Calculated properties

| formula | case | theory | remark | result |
|---|---|---|---|---|
| reaction Mo(EtCp)2* + H* → Mo(EtCp)* + EtCpH* on Mo(110) | EtCpH: 1-ethylcyclopentadiene | harmonic transition-state theory on r2SCAN+rVV10//rev-vdW-DF2 | the same calculation in rev-vdW-DF2 missed its lab check on barriers; the saddle is only one stage's, and another may be higher; DFT didn't follow the whole path | log10 of the forward rate constant in site⁻¹ s⁻¹ at 200 °C and unit coverages -8.8; log10 of the forward rate constant in site⁻¹ s⁻¹ at 300 °C and unit coverages -4.9; log10 of the forward rate constant in site⁻¹ s⁻¹ at 400 °C and unit coverages -2.2; log10 of the reverse rate coefficient in s⁻¹ per surface site at 300 °C, for unit coverages of the reacting species 2.9 |
| splitting of IrH(PF3)* into co-products IrH* and PF3* on the (111) face of iridium | - | harmonic transition-state theory on rev-vdW-DF2 | this method missed its lab check on barriers; an earlier saddle may be higher | log10 of the forward rate constant in s⁻¹ at 200 °C 5.1; log10 of the forward rate constant in s⁻¹ at 300 °C 6.4; log10 of the forward rate constant in s⁻¹ at 400 °C 7.3; log10 of the reverse rate coefficient in s⁻¹ per surface site at 300 °C, for unit coverages of the reacting species 6.5 |
| reaction CH3F* → CH3* + F* on Ru/Si-terminated CsCl-type RuSi(110) | - | harmonic transition-state theory on RPBE//rev-vdW-DF2 | the reactant is unbound in this method, so this means little | log10 of the forward rate constant in s⁻¹ at 200 °C 1.8; log10 of the forward rate constant in s⁻¹ at 300 °C 3.8; log10 of the forward rate constant in s⁻¹ at 400 °C 5.1 |
| CH3NH2* dissociation into CH3* + NH2* on the silicon-terminated (210) surface of HfSi (b < c < a setting) | - | harmonic transition-state theory on RPBE//rev-vdW-DF2 | - | log10 of the forward rate constant in s⁻¹ at 200 °C -11.0; log10 of the forward rate constant in s⁻¹ at 300 °C -6.9; log10 of the forward rate constant in s⁻¹ at 400 °C -3.9; log10 of the reverse rate coefficient in s⁻¹ per surface site at 300 °C, for unit coverages of the reacting species -2.7; log10 γ at 300 °C, γ = reaction probability per gas-surface collision -16.0 |
| transfer of one iodine atom from adsorbed Mo(NH3)I to the Mo/N-terminated β-Mo2N(001) surface to leave adsorbed Mo(NH3) | - | harmonic transition-state theory on rev-vdW-DF2 | this method missed its lab check on barriers | log10 of the forward rate constant in s⁻¹ at 200 °C 11.8; log10 of the forward rate constant in s⁻¹ at 300 °C 11.8; log10 of the forward rate constant in s⁻¹ at 400 °C 11.9; log10 of the reverse rate coefficient in s⁻¹ per surface site at 300 °C, for unit coverages of the reacting species 9.2 |
| the reaction Ta(NH3)I4* → TaI4* + NH3* on N-terminated ε-TaN(10-11) | - | harmonic transition-state theory on rev-vdW-DF2 | this method missed its lab check on barriers | log10 of the forward rate constant in s⁻¹ at 200 °C 8.4; log10 of the forward rate constant in s⁻¹ at 300 °C 9.4; log10 of the forward rate constant in s⁻¹ at 400 °C 10.1; log10 of the reverse rate coefficient in s⁻¹ per surface site at 300 °C, for unit coverages of the reacting species 3.5 |
| reaction Mo(N(CH3)2)4* → Mo(CH3NCH2)(N(CH3)2)3* + H* on Si-terminated hexagonal MoSi2(10-11) | - | harmonic transition-state theory on RPBE//rev-vdW-DF2 | the barrier may be too low, as DFT didn't follow the whole path; the reactant is unbound in this method, so this means little | log10 of the forward rate constant in s⁻¹ at 200 °C 8.9; log10 of the forward rate constant in s⁻¹ at 300 °C 10.0; log10 of the forward rate constant in s⁻¹ at 400 °C 10.7 |
| elementary step CH3CHCH* → CH2CHCH* + H* on the Si-terminated (011) surface of MnP-type RhSi (axes b < a < c) | - | harmonic transition-state theory on r2SCAN+rVV10//rev-vdW-DF2 | the same calculation in rev-vdW-DF2 missed its lab check on barriers | log10 of the forward rate constant in s⁻¹ at 200 °C 3.0; log10 of the forward rate constant in s⁻¹ at 300 °C 4.6; log10 of the forward rate constant in s⁻¹ at 400 °C 5.7; log10 of the reverse rate coefficient in s⁻¹ per surface site at 300 °C, for unit coverages of the reacting species 3.7 |